According to PBEsol, AlGa2O6Sc (space group #1) has an energy of mixing from GaAlO3 and GaScO3 in the Cm structure of 3.832 meV/atom.